DFT results

amorphous InGaZnO4, Zn atom (bonded to 5 O at 1.98 to 2.25 Å), defect-free, quenched sample 8 by r²SCAN with semicore states (remark: such values missed their lab check; a learned potential made the glass) => ⁶⁷Zn NQCC (C_Q) -17.2 MHz
non-crystalline In–Ga–Zn oxide with [In]:[Ga]:[Zn] = 3:1:2, Zn atom (bonded to 4 O at 1.91 to 2.09 Å), quenched, defect-free, sample ID 4 by r²SCAN with semicore states (remark: such values missed their lab check; a learned potential made the glass; the sign means little, as η is near 1) => ⁶⁷Zn NQCC (C_Q) 24.2 MHz